Calculated properties

According to r2SCAN meta-GGA, ordered Hf₀.₅Zr₀.₅N (P4/mmm, #123) has a G of 163 GPa and a Young's modulus of 409 GPa.